crystal; space group; method; remark; result
Cs2TlWCl6; Fm-3m; r²SCAN+U+rVV10; -; average volume per atom 32.2 A^3/atom
Rh2IrPd; R-3m; r²SCAN; -; "C11 495 GPa; C12 187 GPa; C13 151 GPa; C33 486 GPa; C44 110 GPa; C14 31.3 GPa"
Ba5LaIn6; Immm; r²SCAN; -; "real permittivity ε′ at 633 nm -6.4; imaginary part of the dielectric function at 633 nm 17"
Y2CoIrGa; Imm2; r²SCAN; -; B0 110 GPa
LaNi2Cu4; I4/mmm; r²SCAN; -; g(EF) 0.44 per eV per atom
ScIn4; I4/m; r²SCAN; elastically unstable; calculated density 7.01 g/cc
Hf4NbZn5; P4/mmm; r²SCAN; -; "n(Hf 5d) per atom summed over filled states 3.6; mean energy of the filled hafnium 5d states measured from the Fermi level -2.05 eV; n(Nb 4d) per atom summed over filled states 4.8; mean energy of the filled niobium 4d states measured from the Fermi level -1.99 eV; n(Zn 3d) per atom summed over filled states 9.9; mean energy of the filled zinc 3d states measured from the Fermi level -7.48 eV"
Pd4Au3Sn2; C2/m; r²SCAN; -; "unscreened Drude plasma energy 6.09 eV; minimum unscreened plasma energy over polarizations 4.81 eV; −ε′/ε″ (633 nm) 0.58; solar energy absorption of an opaque layer 34 %; visible light transmission (VLT) through a 10 nm film 37 %; spectral extent of optical hyperbolicity 0.00 eV"
La4CoBiSb; Cmcm; r²SCAN+rVV10; -; "PDOS(EF) of lanthanum 5d orbitals per eV per atom of La 0.95; PDOS(EF) of lanthanum 4f orbitals per eV per atom of La 0.092; PDOS(EF) of cobalt 3d orbitals per eV per atom of Co 0.24; PDOS(EF) of bismuth 6s orbitals per eV per atom of Bi 0.006; PDOS(EF) of bismuth 6p orbitals per eV per atom of Bi 0.10; PDOS(EF) of antimony 5s orbitals per eV per atom of Sb 0.006"
RaCaMgP2; Cmc2_1; r²SCAN+rVV10 shifted to the HSE06 gap; -; "refractive index in the long-wavelength limit 2.74; electronic dielectric constant 7.51; n(589 nm) 3.20; Δn (long-wavelength limit) 0.068; optical anisotropy Δn (589 nm) 0.121; direct absorption onset at α = 1 μm⁻¹ 2.03 eV"
Hf2FeIr; P4/mmm; r²SCAN; -; "resistivity × MFP, worst axis 15.4 ×10⁻¹⁶ Ω m²; spin polarization of the current 76 %"
DyPtF7; P21/c; r²SCAN; -; "n(Dy 5d) per atom summed over filled states 0.9; Dy 5d-band center vs. VBM (occupied states) -4.02 eV; n(Pt 5d) per atom summed over filled states 7.3; Pt 5d-band center vs. VBM (occupied states) -3.22 eV; n(F 2p) per atom summed over filled states 5.5; F 2p-band center vs. VBM (occupied states) -3.36 eV"
NaAg2(HF2)F2; Fmm2; r²SCAN shifted to the HSE06 gap; -; "refractive index in the long-wavelength limit 1.57; electronic dielectric constant 2.47; n(589 nm) 1.60; Δn (long-wavelength limit) 0.093; optical anisotropy Δn (589 nm) 0.104; Abbe number (νd) 30"
AgCmSe2; P-42_1m; r²SCAN+rVV10; -; "energy above the ground-state hull 7 meV/atom; atomisation energy per atom 4.51 eV/atom; calculated density 8.43 g/cc; net magnetisation 0.00 μB per formula unit; DFT+SOC formation energy -1.317 eV/atom"
LaAg4Al2; I4/mmm; r²SCAN; -; "free-carrier plasma frequency 4.59 eV; rms Fermi velocity ⟨v_F²⟩^(1/2) 6.21 ×10⁵ m/s; ρ·λ 15.6 ×10⁻¹⁶ Ω m²; lowest free-carrier plasma energy 4.51 eV; maximum plasma frequency 4.74 eV; product of resistivity and electron mean free path along the most favourable axis 14.4 ×10⁻¹⁶ Ω m²"
LiPuZrSe4; Imma; r²SCAN+rVV10; -; net spin moment 0.71 μ_B/atom
AgMg2InTe4; I-42m; r²SCAN+rVV10; -; "hole effective mass mh* in the (001) plane 0.75 m₀; effective mass of holes in the c direction 0.83 m₀"
BaZnF6; R-3m; r²SCAN+SOC; -; "Zn orbital magnetic moment (spin quantization axis along c) 0.022 Bohr magnetons; orbital moment of Zn for a-axis magnetisation 0.025 Bohr magnetons"
ordered Cs1.5K0.5ReO4; C2/m; r²SCAN; -; "electron effective mass mn* (density of states) 11 m₀; effective density of states in the conduction band at 300 K 9.5e+20 cm⁻³; CB1–CB2 separation within the CBM spin channel 0.11 eV; hole effective mass 16 m₀; m*_DOS,h 16 m₀; Nv at 300 K 1.7e+21 cm⁻³"
La2Pd6Si; P-3m1; r²SCAN; -; g(EF) 0.58 per eV per atom
Pd3Ag4Au4; Immm; r²SCAN; -; "PDOS(EF) of palladium 4d orbitals per eV per atom of Pd 0.31; PDOS(EF) of silver 4d orbitals per eV per atom of Ag 0.043; PDOS(EF) of gold 5d orbitals per eV per atom of Au 0.092"
KCaNpCl6; P-31c; r²SCAN+rVV10; -; average volume per atom 31.4 A^3/atom
BaSn2P2; R-3m; r²SCAN+rVV10; -; mean energy of the filled phosphorus 3p states measured from the Fermi level -3.37 eV
Mg3TiPt4; P4/mmm; r²SCAN; -; "imaginary part of the interband dielectric function at 0.5 eV 58; imaginary part of the interband dielectric function at 0.75 eV 52; imaginary part of the interband dielectric function at 1 eV 51; imaginary part of the interband dielectric function at 1.25 eV 37; imaginary part of the interband dielectric function at 1.5 eV 24; imaginary part of the interband dielectric function at 2 eV 16"
Sr3AgAl4; Pmmn; r²SCAN; -; B0 37 GPa
Rb2PbSeS; P21/m; r²SCAN+rVV10; -; "b-axis electron effective mass 0.20 m₀; electron m* at 17° relative to [101] 2.1 m₀; electron m* at 15° relative to [10−1] 5.4 m₀"
NaBa4B3N6; Im-3m; r²SCAN; -; "n(Ba 5p) per atom summed over filled states 6.0; Ba 5p-band center vs. VBM (occupied states) -11.92 eV; n(B 2p) per atom summed over filled states 1.6; B 2p-band center vs. VBM (occupied states) -2.92 eV; n(N 2p) per atom summed over filled states 4.5; N 2p-band center vs. VBM (occupied states) -2.17 eV"
La5IrSn2; Pbam; r²SCAN; -; "real permittivity ε′ at 633 nm 1.5; imaginary part of the dielectric function at 633 nm 16"
In3CrS6; R3; r²SCAN; -; max. atomic-sphere spin moment ms 2.75 Bohr magnetons
CoRh2Ir; I-4m2; r²SCAN; -; "spontaneous magnetization 0.61 T; spin polarization at the Fermi level -27 %"
Y3Pd12Cu; P4/mmm; r²SCAN; -; "mean Bader atomic volume of yttrium 13.1 Å3; mean Bader atomic volume of palladium 17.7 Å3; mean Bader atomic volume of copper 11.7 Å3"
Cs2TlSc3F12; R-3m; r²SCAN; -; "mean Bader atomic volume of cesium 40.1 Å3; mean Bader atomic volume of thallium 28.5 Å3; mean Bader atomic volume of scandium 8.1 Å3; mean Bader atomic volume of fluorine 16.9 Å3"